DD-PBE0 on HSE06 geometries gives Ni on Ti's site in rutile TiO2 (P42/mnm) (charge +1, spin 1/2, about C1 symmetry, nucleus: Ti with 6 O at 1.82 to 2.24 Å, 2.24 Å from the atom with the most spin) (remark: hardly checked against measurements for such a metal; this charge is never the stable one; the ground state is unsure) an isotropic ⁴⁷Ti hyperfine coupling a of 1.76 MHz and an axial ⁴⁷Ti hyperfine coupling b (A∥ = a + 2b) of -0.08 MHz.